{"compound": "Ga2B5N6P", "space_group": "R3m", "system": "+2% biaxial strain in (0001), no Poisson relaxation", "method": "MACE-MPA-0 (machine-learned potential)", "E_strain [meV/atom]": 10.78, "average in-plane stress (tensile positive) [GPa]": 10.29}
{"compound": "WAg3", "space_group": "Pm-3m", "method": "SevenNet-0 (machine-learned potential)", "V/N [Å^3/atom]": 17.6}
{"compound": "C2H4Sb4", "space_group": "Cc", "method": "optB88-vdW", "calculated minimum direct band gap [eV]": 1.245}
{"compound": "CuAlSiTe4", "space_group": "I-4", "method": "WC", "remark": "doubtful: it includes the strain energy of another functional's geometry", "ΔEf [eV per atom]": -0.17}
{"compound": "Ca2NiPdO6", "space_group": "R3", "method": "HSE06 hybrid DFT", "calculated minimum direct band gap [eV]": 2.781}
{"compound": "SrCu2GeS4", "space_group": "P3221", "method": "HSE06 hybrid DFT", "onset energy of strong light absorption (abs. coeff. 10/μm) [eV]": 3.033, "reflectance at 589 nm [%]": 21.23, "index of refraction n for 589 nm light": 2.709, "extinction coefficient κ (λ = 589 nm)": 0.000, "index of refraction n for 193 nm light": 2.411, "extinction coefficient κ (λ = 193 nm)": 1.266}
{"compound": "TaS2", "space_group": "R-3m", "method": "HSE03", "calculated band gap [eV]": 0.00}
{"compound": "Y4Zn2Al", "space_group": "R-3m", "method": "MACE-MPA-0 (machine-learned potential)", "V/N [Å^3/atom]": 25.3}
{"compound": "MnAuF6", "space_group": "R-3", "method": "MACE-MPA-0 (machine-learned potential)", "remark": "doubtful: it relaxed to a cell whose proportions differ from the given one's by over 8%; without LO-TO splitting", "highest optical phonon frequency at Γ [cm^-1]": 451}
{"compound": "BeHg3Te4", "space_group": "P-4m2", "method": "r2SCAN meta-GGA", "ΔEf [eV per atom]": -0.22}
{"compound": "Mg7S2Te5", "space_group": "R3m", "method": "DFT (PBEsol)", "average electron effective mass [m_e]": 0.24}
{"compound": "NbGe2 (niobium digermanide)", "space_group": "I4/mmm", "method": "PBEsol+DMFT", "largest long-lived d-shell local moment in the paramagnetic state [μB]": 0.060, "maximum instantaneous local moment of a d shell [μB]": 1.732, "QP mass enhancement": 1.073}
{"compound": "C2H6Zn", "space_group": "P21/c", "system": "at 3 GPa", "method": "r2SCAN+rVV10", "remark": "doubtful", "average electron effective mass [m_e]": 1.63}
{"compound": "VPt2SSe5", "space_group": "P3m1", "method": "HSE12", "calculated band gap [eV]": 0.00}
{"compound": "P4S9", "space_group": "P21/c", "system": "+1% uniaxial strain along [100]", "method": "r2SCAN+D3(BJ)", "remark": "doubtful", "reciprocal of the direction-averaged inverse hole effective mass [m_e]": 3.448}
{"compound": "Sc8Ru2ZnHg", "space_group": "I4/mmm", "method": "r2SCAN meta-GGA", "net magnetization [μB/atom]": 0.18}